Computed values

crystal, symmetry, functional, volume [Å³ per atom]
GaAlSeS, P3m1, HSE06+D3, 24
InAl3BAs5, R3m, PET-OMAD-S (machine-learned potential), 22
HfZrPd12In2, I4/mmm, HSE, 16
SrCaScAgTe4, P2/m, optB88-vdW, 31
PtCu3, Pm-3m, PET-MAD-S 1.6 (machine-learned potential), 13
Ir4CuGa3, I4/mmm, r²SCAN, 14
Rh2Pt, I4/mmm, r2SCAN+SOC, 14
Hf2NiAs, P2_1/m, HSE, 17
Sb2Ga2O4SeS, I4mm, PBEsol+D3(BJ), 16
Pd5Ag4, I4/mmm, GGA-PBEsol, 15
Ir8Mg5CdSi2, Amm2, r²SCAN, 14
Cs3K2AuBi2, C2/m, r²SCAN, 43